With DFT (r2SCAN), we obtain for Pt2B [P63/mmc, no. 194] a nearest neighbours (Pt–B) of 2.18 Å.
With DFT (r2SCAN), we obtain for K2PuW3O12 [R-3m, no. 166] a nearest neighbours (W–O) of 1.89 Å, a nearest neighbours (Pu–O) of 2.21 Å and a nearest neighbours (K–O) of 2.81 Å.
Calculations on La5Zn4Ga [P4/mmm, no. 123] with DFT (r2SCAN) yield a nearest neighbours (La–Zn) of 3.24 Å and a nearest neighbours (La–Ga) of 3.26 Å.
Calculations on Tl2CaPbO6 [R3] with DFT (r2SCAN) yield a nearest neighbours (Pb–O) of 2.17 Å, a nearest neighbours (Tl–O) of 2.19 Å and a nearest neighbours (Ca–O) of 2.29 Å.